With r2SCAN meta-GGA, we obtain for an erbium atom occupying a scandium lattice site (Er_Sc) in ScAl₄N₅ (space group I-4m2) (sublattice concentration 1/5) (remark: doubtful: the run may have ended in a false, metastable or unconverged electronic or spin state) a substitutional energy of 1.53 eV.
Calculations on Hf₆Ta₂Si₂GeC (space group C2) with BLYP (remark: doubtful: it includes the strain energy of another functional's geometry) yield a ΔE_f of -0.32 eV/atom.
Calculations on the (10-10) surface plane of UIrAl (space group P-62m) (film thickness 5.9 Å) with r2SCAN meta-GGA yield a D(E) averaged from about 0.2 eV below to about 0.2 eV above E_F of 0.920 states/eV per atom, a spin polarization around the Fermi energy of 37.92 % and a largest atomic spin magnetic moment of 2.558 Bohr magnetons.
Calculations on the (010) surface plane of SrVO₃ (space group P2₁/m) (film thickness 4.0 Å) with HSE06 hybrid DFT yield a theoretical bandgap of 3.30 eV.
Calculations on a nanosheet of Bi₂Sb₂STe₅ (space group P2/m) (2 layers thick) with DFT-LDA yield an electron affinity χ of 4.57 eV.
Calculations on the (010) surface plane of CdSnO₃ (space group P2₁/m) (film thickness 11.4 Å) with HSEsol yield an ionization energy of 6.74 eV.
With DFT (PBEsol), we obtain for the (11-20) surface plane of BaReF₆ (space group R-3m) (film thickness 7.5 Å) a net spin moment of 0.38 μB/atom.
With PET-OMat-S (machine-learned potential), we obtain for a gold atom occupying an antimony lattice site (Au_Sb) in Sb₂Se₂Te (space group R-3m) (sublattice concentration 1/26) (remark: doubtful: it includes the strain energy of another functional's geometry) a substitutional energy of 1.00 eV.